Computed values

Zr3TiC2Ge2 [P3m1] by PET-MAD-S 1.6 (machine-learned potential) (remark: without LO-TO splitting) -> highest phonon wavenumber at q = 0 (without LO–TO splitting) 586 cm-1
CsNa2Sb [R-3m] by PET-OMat-S (machine-learned potential) (remark: without LO-TO splitting) -> highest phonon wavenumber at q = 0 (without LO–TO splitting) 172 cm-1
Ag7Pt [C2/m] by SevenNet-0 (machine-learned potential) (remark: without LO-TO splitting) -> highest phonon wavenumber at q = 0 (without LO–TO splitting) 162 cm-1
PdAg2Se [Cmcm] by DFT (PBEsol) (remark: without LO-TO splitting) -> highest phonon wavenumber at q = 0 (without LO–TO splitting) 255 cm-1